Calculated properties

Crystal & Space group & System & Theory & Remark & Result \\
\hline
ZrW$_{2}$MoN$_{2}$ & P4mm & (110) face, t$_{film}$ = 4.3 Å & HSE12+SOC & doubtful: it includes the strain energy of another functional's geometry & surface energy γ 1.99 J/m² \\
Ba$_{2}$SrCa & R3m & (11$\bar{2}$0) face, t$_{film}$ = 6.2 Å & r2SCAN+SOC & doubtful: it includes the strain energy of another functional's geometry & surface energy γ 0.38 J/m² \\
ZrSb & Cmcm & neutral vacancy on the Zr sublattice (10-fold site), 36-atom simulation cell & DFT-LDA & - & density of electronic states g(E) within roughly 0.4 eV on either side of the Fermi level 0.684 states/eV per atom \\
YZn$_{4}$Ga$_{2}$ & Cmmm & - & PET-MAD-S 1.6 (machine-learned potential) & - & Voigt–Reuss–Hill shear modulus 32.52 GPa; VRH Young's modulus 85.88 GPa; isotropic Poisson ratio (VRH) 0.321; polycrystalline longitudinal elastic wave velocity v$_{l}$ 4.223 km/s; transverse sound velocity v$_{t}$ of the polycrystalline aggregate 2.170 km/s; Debye temperature Θ$_{D}$ from the average sound velocity 282.3 K \\
Sc$_{3}$CP & Cmcm & - & HSE03 & - & density of electronic states g(E) within roughly 0.2 eV on either side of the Fermi level 0.602 states/eV per atom \\
AuAsTe & C2/m & - & GGA-PBEsol & - & density of electronic states g(E) within roughly 0.2 eV on either side of the Fermi level 0.306 states/eV per atom \\
MgCd7Se3Te5 & Cm & As substituting for Se (site 1 of 2), 1 in 6 & r²SCAN & - & lattice parameter a 14.83 Å; b 8.920 Å; cell length c 7.823 Å; average distance from the impurity site to the 4 nearest atoms 2.602 Å; per-atom volume change ΔV/V$_{0}$ -0.285 % \\
Nb$_{2}$CrRu & P4/mmm & (110) face, t$_{film}$ = 8.7 Å & mBEEF & - & calculated E$_{gap}$ 0.00 eV \\
Ir$_{4}$Rh$_{4}$Ni & I4/mmm & - & PET-OMat-S (machine-learned potential) & - & B$_{0}$ 277 GPa \\
Zr$_{5}$TaGe$_{4}$ & P4/m & Si replacing Ge, 1 out of 12 & HSE & - & density of electronic states g(E) within roughly 0.4 eV on either side of the Fermi level 0.506 states/eV per atom \\
Nb4VC5 & C2/m & (110) surface, 11.8 Å film & HSE & - & density of electronic states g(E) within roughly 0.2 eV on either side of the Fermi level 0.243 states/eV per atom \\
ZrPdNiSn & F$\bar{4}$3m & neutral vacancy on the Zr sublattice, 32-atom simulation cell, with respect to the elemental phases & HSE & doubtful: it includes the strain energy of another functional's geometry & defect formation enthalpy ΔH$_{f}$ 2.84 eV \\